Fe3AlSi2 [P4/mmm], (100) surface, half a layer of Fe termination above AlSi2 | r²SCAN | surface energy 3.42 J/m2